DFT results

| Formula | Symmetry | Case | Functional | V/N [A^3/atom] |
|---|---|---|---|---|
| Sn2SiGe2 | R3m | at 2 GPa | PBEsol | 25.9 |